crystal, case, theory, remark, quadrupole coupling C_Q of ²H [MHz], field-gradient asymmetry η
a-InGaO (In:Ga = 1:2), "H atom (neighbours Ga at 1.54 Å (which has 4 O), In at 2.12 Å (4 O); nearest O at 2.13 and 2.60 Å) at an O vacancy with two H 3.5 and 4.1 Å away (charge 0; as two H on metals; the missing O was bonded to 1 In and 2 Ga; the metals nearest to the vacant site are Ga at 2.0 Å, In at 2.0 Å, Ga at 2.3 Å, In at 3.0 Å and In at 3.5 Å)", HSE06 on r²SCAN geometries, "such values missed their lab check, which had only other elements; a learned potential made the glass", 0.084, 0.19
a-In–Ga–Zn–O with cation ratio In:Ga:Zn = 3:1:1, "H atom (neighbours Ga at 1.58 Å (which has 4 O); nearest O at 2.61 and 2.63 Å) at an O vacancy holding one H (charge +1; as H on metal; the missing O was bonded to 1 In and 2 Ga; nearest metals Ga at 1.9 Å, Ga at 2.2 Å, In at 2.8 Å, In at 3.4 Å and In at 3.5 Å)", r2SCAN, "such values missed their lab check, which had only other elements; a learned potential made the glass", 0.071, 0.17
amorphous In2O3, "H atom (of a hydroxyl; nearest O at 1.027 and 1.52 Å; its O has In at 2.14 Å (which has 5 O), In at 2.28 Å (5 O), In at 2.34 Å (6 O)) at interstitial H (charge +1; as a hydroxyl; nearest metals In at 2.6 Å, In at 2.7 Å, In at 2.7 Å, In at 2.9 Å and In at 2.9 Å)", r2SCAN, "such values missed their lab check, which had only other elements; a learned potential made the glass", 0.139, 0.05